Calculated properties

formula	case	method	remark	result
the gas-phase protolysis WO2(NH2)Cl + NH3 → WO2(NH2)2 + HCl	-	ωB97X-D3(BJ)	-	reaction entropy ΔS$_r$ (298 K, 1 bar) -6.7 J/(mol K); zero-point energy correction to the reaction enthalpy -10.1 kJ/mol
Sn/Ta(100) (single adatom)	-	transition-state theory on r²SCAN+rVV10	this method missed its lab check on barriers	adatom hop rate per path along the easy diffusion direction at 25 °C 9.5e-18 s⁻¹; adatom hop rate per path along the easy diffusion direction at 100 °C 8.4e-12 s⁻¹; adatom hop rate per path along the easy diffusion direction at 250 °C 5.1e-05 s⁻¹; adatom hop rate per path along the easy diffusion direction at 400 °C 0.29 s⁻¹
Si(100)-(2×1), with one F on each dimer atom	etch step (*Si)2(*SiF)CF + F(g) → (*Si)2CF2 + *SiF• (F• breaking the C-Si dimer bond, from the C side; C in place of the reacting Si atom), 1.18 nm² cell	rev-vdW-DF2//r²SCAN+rVV10	not checked against measurements; other bonds change too	product energy with respect to the separated reactants -4.56 eV
hydrogen loss from adsorbed Si$_3$H$_8$ (Si$_3$H$_8$* → SiH$_3$SiH$_2$SiH$_2$* + H*) on the Si-terminated C54-TiSi$_2$(111) slab carrying 4.4 preadsorbed CH$_3$CH(CH$_3$)O/nm²	simulation cell of 1.36 nm² in the surface plane	harmonic transition-state theory on r²SCAN+rVV10//rev-vdW-DF2	the same calculation in rev-vdW-DF2 missed its lab check on clean surfaces' barriers; the layer has a lower arrangement that the search missed; the saddle has no imaginary mode on a rigid slab; the surface itself rearranges; counts from the reactant's rearranged layer; the top may be too high, as its layer is in a higher form than the reactant's; the search may have missed a lower arrangement of the layer; the barrier may be too low, as DFT didn't follow the whole path	log10(reaction probability per collision from the gas) at 300 °C, site blocking by the layer ignored -20.1